Calculations on Pt2CoAl [P4/mmm] with r2SCAN yield a ρ of 14.32 g/cm^3, an energy relative to competing phases of 25 meV atom⁻¹, a cohesion energy of 5.57 eV/atom and an electronic density of states at the Fermi level N(E_F) of 0.27 per eV per atom.

Calculations on Li2YFe3Te6 (lithium yttrium iron telluride) [No. 162] with r2SCAN yield a ρ of 5.79 g/cm^3, an energy relative to competing phases of 138 meV atom⁻¹, a cohesion energy of 3.50 eV/atom and an electronic density of states at the Fermi level N(E_F) of 0.55 per eV per atom.

Calculations on cesium antimony iodide (Cs3Sb2I9) [No. 164] with HSEsol yield an E_form of -0.98 eV/atom.

Calculations on SrMnN (strontium manganese nitride) [No. 63] with r2SCAN yield an E(lowest non-altermagnetic order) − E(lowest altermagnetic order) of -10.0 meV per magnetic atom.

With r2SCAN+U, we obtain for a (11-20) slab of Mn3Ti2TcO9 (manganese titanium technetium oxide) [No. 158] a surface energy per unit area of 1.35 J/m².

Calculations on TaMo4C (tantalum molybdenum carbide) [No. 12] with a learned potential, on a structure that the potential relaxed and DFT didn't yield a MLIP-relaxed volume (no DFT relaxation) of 14.21 Å³/atom, an energy of formation ΔE_f from a machine-learned interatomic potential at the geometry optimized with that potential rather than DFT of -0.009 eV/atom and a machine-learned force field energy above the hull of competing phases (MLFF-optimised geometry, not optimised by DFT) of 236 meV atom⁻¹.

Calculations on potassium fluoroselenite (KSeO2F) [No. 62] with r2SCAN yield a ρ of 3.19 g/cm^3 and a cohesion energy of 3.62 eV/atom.

With r2SCAN, we obtain for Al3WO6 (aluminum tungsten oxide) [No. 155] an E_form of -2.75 eV/atom.

Calculations on Hf2I3Br3 [P-62m] with r2SCAN yield a total magnetic moment per atom of 0.00 μB/atom.

Calculations on Ba2VP4 (barium vanadium phosphide) [No. 122] with r2SCAN yield an E_form of -0.88 eV/atom.

With r2SCAN, we obtain for BaY2SnSe6 (barium yttrium tin selenide) [No. 2] an E_form of -1.69 eV/atom.

Calculations on Cu2ScO4 (copper scandium oxide) [No. 15] with r2SCAN+U yield a ρ of 5.66 g/cm^3 and an energy relative to competing phases of 33 meV atom⁻¹.

With r2SCAN, we obtain for Ag4RuO5 (silver ruthenium oxide) [No. 166] a total magnetic moment per atom of 0.00 μB/atom.

With r2SCAN, we obtain for BaCaPtAs2 (barium calcium platinum arsenide) [No. 4] a mean atomic volume of 26.3 Å³/atom.

Calculations on the (011) surface of monoclinic GeO2 [P21/c] with r2SCAN yield a surface energy per unit area of 1.30 J/m².

Calculations on Ni3Zn4Cd2Mg12O21 [No. 8] with r2SCAN+U yield a mean atomic volume of 9.7 Å³/atom.

With r2SCAN, we obtain for a (015) slab of Mo2MnB4 (molybdenum manganese boride) [No. 71] a surface energy per unit area of 2.21 J/m².

With r2SCAN+rVV10, we obtain for the (13-41) surface of BaCl2 [R-3m] a surface energy per unit area of 0.29 J/m².

Calculations on YTi15O24 [P1] with r2SCAN+U yield a maximum atomic magnetic moment μ_max of 0.73 Bohr magnetons, a saturation magnetic polarisation J_s of 0.39 T and a min(E_non-FM) − E_FM of 1 meV per magnetic atom.

With r2SCAN+rVV10, we obtain for K5Ti6Te12 (potassium titanium telluride) [No. 12] (remark: the magnetic order is undecided) a maximum atomic magnetic moment μ_max of 0.81 Bohr magnetons, a saturation magnetic polarisation J_s of 0.08 T, an absolute spin polarisation at the Fermi level of 100 % and a min(E_non-FM) − E_FM of 0.0 meV per magnetic atom.

Calculations on HoCr2O5 (holmium chromium oxide) [No. 14] with r2SCAN+U yield a mean atomic volume of 10.9 Å³/atom.

Calculations on GaTi3O6 (gallium titanium oxide) [No. 51] with r2SCAN+U yield a mean atomic volume of 12.2 Å³/atom.

With r2SCAN, we obtain for Hf3IrC2 (hafnium iridium carbide) [No. 194] an E_form of -0.91 eV/atom.

Calculations on Ni2MoO5 (nickel molybdenum oxide) [No. 141] with r2SCAN+U yield a ρ of 4.78 g/cm^3 and an energy relative to competing phases of 137 meV atom⁻¹.